First-principles data

Ni4SiGeO8 (F-43m) / rigid-ion Morse (force field) / shear modulus (Hill average): 97.89 GPa / Young's modulus (Hill average): 250.9 GPa / highest zone-centre vibration of the computed cell: 910.4 cm⁻¹ / energy of mixing from Ni2SiO4 and Ni2GeO4 in the Fd-3m structure: 5.276 meV/atom
Ga3In2Sb5 (R3m) / DFT (PBEsol) / volume: 31.0 Å³ per atom
fcc Sn, (110) facet, 3.4-Å-thick slab / DFT (PBE) / mean distance to the nearest neighbour: 3.188 Å / distance between the film's outermost nuclei: 1.191 Å / shortest distance between two atoms: 3.188 Å
Ga3N2As (Imm2), (100) surface, 6.9 Å film / DFT (LDA) (remark: doubtful: it includes the strain energy of another functional's geometry) / surface energy: 1.03 J/m²
Ge2SbGaTe5 (P3m1), neutral V_{Ge} (site 2 of 2), 36-atom host supercell, chemical potentials taken from the elemental phases / rev-vdW-DF2 / defect formation energy: 0.44 eV
WIrO4 (Cmmm), (100) facet, 13.2-Å-thick slab / DFT (PBE) / computed band gap: 0.00 eV
Nb, W_{Nb}, substituted fraction x = 1/32 / DFT (PBEsol) (remark: doubtful) / substitution energy: -0.09 eV
Sb2SeTe2 (R3m), sheet, 1 layer / rev-vdW-DF2 / energy of formation: -0.08 eV per atom
Ga4Te3Se (P3m1), neutral Te_{Se}, 32-atom supercell / r2SCAN+D3(BJ) / mean outward shift of the defect site's first shell of neighbours: 0.080 Å / largest shift of a host atom: 0.080 Å
rutile GeO2 (P42/mnm), (100) surface, 17.7 Å film / HSE06@PBE / computed smallest direct gap: 3.647 eV [experiment: bulk GeO2 (rutile, P42/mnm): band gap 4.68 eV]
NaInS2 (R-3m) / DFT (PBEsol) / shear modulus (Hill average): 30.83 GPa / Young's modulus (Hill average): 76.96 GPa / elastic constant C11: 108.3 GPa / elastic constant C12: 36.44 GPa / elastic constant C13: 26.05 GPa / elastic constant C33: 75.00 GPa
Th2Ga (I4/mcm), Si_{Ga}, substituted fraction x = 1/8 / DFT (PBEsol) / substitution energy: -0.48 eV